Calculations on an I atom (in H2ISi; bonded to Si) of reacted SiH2I2 (split into FH2ISi (with F from the slab, with no bond to the surface) and I (on Zn)) on fluorinated wurtzite ZnO(10-10), with 11.9 F per nm² (coverage 0.75 per nm²) with r²SCAN ΔSCF on r²SCAN+rVV10 geometries (remark: its lab check passed, but had no case like this; the surface is metastable, as it has a lower form; other products may be lower) yield an I 3d5/2 core-level binding energy (CLBE, from the surface's pre-adsorption vacuum level, aligned to one measured peak) of 626.31 eV.

Calculations on the gas-phase reaction Hf(CH3)2Cp2 + Si(CH3)(OSiH3)3 → Hf(CH3)3Cp + Si(OSiH3)3(cyclo[CHCHCHCHCH]) (second reactant: a molecular model of a methyl; surface modeled: a low-k organosilicate) with PW6B95-D3(BJ)//ωB97X-D3(BJ) (remark: not checked against measurements; DFT didn't confirm the whole path; part of the path wasn't followed, so the barrier may be higher) yield a ΔH‡ (298 K, singlet, vs. separated reactants) of 252.2 kJ mol⁻¹.

Calculations on a freestanding 1.19 nm (111) film of Au (Fm-3m) (5 atomic layers, with 6.8 Cl atoms/nm² adsorbed in an ordered layer on the top face, 300 K, current along [1-21]) with RPBE on rescaled r²SCAN geometries (remark: not checked against measurements; the adsorbed atoms are so close that they probably repel and overlap) yield a Sharvin conductance per unit width with EF shifted by -0.2 eV of 10.9 G₀/nm, a Sharvin conductance per unit width with EF shifted by -0.1 eV of 11.2 G₀/nm, a Sharvin conductance per unit width with EF shifted by +0.1 eV of 11.0 G₀/nm and a Sharvin conductance per unit width with EF shifted by +0.2 eV of 10.6 G₀/nm.

With PBEsol, we obtain for the step along [1-210] (that of faces tilted towards (10-10)) on the (10-11) surface of Co (P63/mmc) (unreconstructed, terrace ending in a close pair of planes, one layer high, from the vicinal (20-21) surface with terraces 8.0 Å wide, second lowest-energy edge termination in PBEsol, whose least coordinated atom is Co with 6 neighbours, for the Co atom with 8 neighbours within 2.92 Å) an atomic shift from the bulk-truncated position perpendicular to the vicinal plane (positive toward the vacuum) of -0.04 angstrom, a mean signed deviation of bond lengths from their bulk values of -0.8 %, an εd − EF (occupied states only) of -2.01 eV and a local magnetic moment of 1.78 μ_B.

Calculations on the reaction Cu(hfac)2* → Cu(CF3C(O)CC(CF3)O)(hfac)* + H* on Al/Cu-terminated θ-CuAl2(101) (hfac: hexafluoroacetylacetonate) with RPBE//rev-vdW-DF2 (remark: the surface itself rearranges; the barrier may be far too high, as the path may not begin at the reactant's lowest pose; it probably has a faster way to split) yield an ETS − E(gas-phase reactant) of 0.03 eV.

Calculations on an O atom (neighbours Ga at 1.84 Å (which has 4 O), Ga at 1.86 Å (4 O), In at 2.16 Å (5 O)) in amorphous InGaZnO4 (cooled at 3 K/ps) (defect-free, quenched sample 6, 1 eV broadening, energy scale calibrated to ZnO's measured peak) with LAK with a full core hole on r²SCAN geometries (remark: not checked against measurements; a learned potential made the glass) yield an O K-edge XAS peak cross-section (1st of 3 peaks) of 1.09 Mb, an O K-edge XANES peak height (absolute cross section, 2nd of 3 peaks) of 0.75 Mb and an O K-edge absorption cross section at the 3rd of 3 peaks of 0.44 Mb.

Calculations on H2O on Ni-terminated δ-Ni2Si(100) (b < a < c setting) with 15.3 Si nm⁻² preadsorbed (1.05 nm² cell) with rev-vdW-DF2 (remark: this method missed its lab check on clean surfaces) yield a ΔE_ads (negative for stable adsorption) of -0.48 eV and a change in adsorption energy relative to the clean surface (positive = weaker binding) of 0.18 eV.

Calculations on the gas-phase dissociative ionization e⁻ + IrMe(CO)3 → IrMe(CO)2⁺ + CO + 2 e⁻ with CCSD(T)//ωB97X-D3(BJ) (remark: not checked against measurements) yield a thermochemical threshold Eth(0 K) of 9.92 eV.

Calculations on the reaction Si2Cl6(g) → Si2Cl5* + Cl* (dissociative adsorption) at the two atoms of one dimer (bare Si and bare Si) on otherwise saturated Cl/Si(001)-(2×1) surface (2.36 nm² cell) with r²SCAN+rVV10 yield a ΔZPE (adsorbed reactants → transition state) of -0.01 eV, a zero-point energy correction to the transition-state energy relative to the separated reactants of 0.00 eV, a ΔE_ZPE for reactant adsorption before reaction of 0.01 eV and a zero-point correction to the reaction energy from the separated reactants to the product of 0.04 eV.

With r²SCAN, we obtain for a freestanding 1.08 nm (0001) film of Os (P63/mmc) (5 atomic layers, with 7.7 N atoms/nm² adsorbed in an ordered layer on the top face) (remark: this method missed its lab check on elements' work functions) an average work function of the top and bottom surfaces of 5.67 eV.

With r²SCAN+rVV10, we obtain for a shorted capacitor of polar (Pca21) HfO2 (001) between W(110) electrodes (8 cation planes thick, bcc W strained to fit the film, abrupt single-domain model, polarization counted from cubic fluorite, with 1/2 H added for each outermost cation at its top interface, polarized toward the top interface, at the interface that the polarization points toward) (remark: not checked against measurements) an areal density of contacts between hafnium in the film and tungsten in the electrode of 28.0 per nm², a shortest contact distance between film Hf and electrode W atoms of 2.83 angstrom and an interatomic distance averaged over Hf(film)···W(electrode) contacts of 3.25 angstrom.

Calculations on SiH2Cl adsorbed on Si-terminated MnP-type RhSi(011) (axes b < a < c) precovered with 10.1 F per nm² (1.58 nm² cell) with rev-vdW-DF2 (remark: the surface itself rearranges; an adsorbed state may be short-lived; the layer has a lower arrangement that the search missed; may include a further rebuilding of the surface) yield a nearest surface Rh distance from adsorbate Si of 2.31 angstrom, a nearest surface Rh distance from adsorbate H of 1.65 angstrom, a longest Si–H bond in the adsorbed species of 1.77 angstrom and a Si-Cl bond length of the adsorbed species of 2.04 angstrom.

With r²SCAN, we obtain for a Si dangling bond (backed by three Si, a model of the Pb1 centre) with Sb in place of the Si near the interface of Si(001) surface covered with Si4O5N2 (1.1 Å into the Si from interface 2) (remark: one site in one model; one charge is only metastable; the same calculation in HSE06 missed its lab check) a +2/+1 CTL with respect to the VBM of Si of -0.11 eV, a +2/0 CTL with respect to the VBM of Si of -0.46 eV and a +1/0 CTL with respect to the VBM of Si of -0.82 eV.

Calculations on Pb on Ga's site in luzonite Ga3AlAs4 (P-43m) (an ordered alloy) with r²SCAN with HSE06 band edges (remark: spin-orbit coupling matters here, and is left out; a charge may not be stable; this method missed its lab check) yield a (0/-) charge transition level above the VBM of 1.65 eV and a (0/-) charge transition level below the CBM of 0.02 eV.

With LAK on r²SCAN geometries, we obtain for an H atom (neighbours In at 1.78 Å (which has 5 O), In at 1.93 Å (4 O); nearest O at 2.48 and 2.51 Å) at interstitial H (charge -1; as H on metal; nearest metals In at 1.8 Å, In at 1.9 Å, In at 2.9 Å, In at 3.0 Å and Ga at 3.7 Å) in amorphous In-Ga-O with In:Ga = 2:1 (remark: such values missed their lab check, which had only other elements; a learned potential made the glass; usually not the lowest form at this charge) a quadrupolar coupling C_Q(²H) of 0.072 MHz and an EFG tensor asymmetry of 0.30.

With r²SCAN+rVV10, we obtain for a short-circuited WSi2(110)/wurtzite Al0.86Sc0.14N(0001)/WSi2(110) capacitor (8 cation planes thick, ordered alloy with zigzag chains of the rarer cation, tetragonal WSi2 strained to fit the film, abrupt single-domain model, planes counted from the interface that the polarization points away from) (remark: not checked against measurements; the electrode is strained by up to 7.7%; an electrode reconstructed) an out-of-plane polar cation–anion displacement in cation layer 1 of 0.54 angstrom, an out-of-plane polar cation–anion displacement in cation layer 2 of 0.57 angstrom, an out-of-plane polar cation–anion displacement in cation layer 3 of 0.57 angstrom, an out-of-plane polar cation–anion displacement in cation layer 4 of 0.57 angstrom, an out-of-plane polar cation–anion displacement in cation layer 5 of 0.57 angstrom and an out-of-plane polar cation–anion displacement in cation layer 6 of 0.57 angstrom.